Calculated properties

Formula; System; Theory; Remark; Defect-induced change in the 1s binding energy of one oxygen atom 3.1 Å from the center of the defect (initial-state model, relative to the perfect crystal) [eV]; Defect-induced change in the 1s binding energy of one oxygen atom 3.3 Å from the center of the defect (initial-state model, relative to the perfect crystal) [eV]; Defect-induced change in the 1s binding energy of one oxygen atom 3.4 Å from the center of the defect (initial-state model, relative to the perfect crystal) [eV]; Initial-state O 1s ΔBE referenced to the defect-free host (1 atom, distance to defect center 3.6 Å, algebraic minimum over 2 nonequivalent sites at that distance) [eV]; Initial-state ΔE_B(O 1s) w.r.t. perfect crystal (one atom at r = 3.6 Å from defect center, higher-valued of 2 site types at this r) [eV]; Defect-induced change in the 1s binding energy of one oxygen atom 4.9 Å from the center of the defect (initial-state model, relative to the perfect crystal) [eV]
monoclinic hafnium oxide; (Sr_{Hf}–H_{i}) defect complex, q = -1; DFT-r2SCAN; such values missed their lab check; -0.22; -0.05; -0.62; -0.51; -0.23; -0.51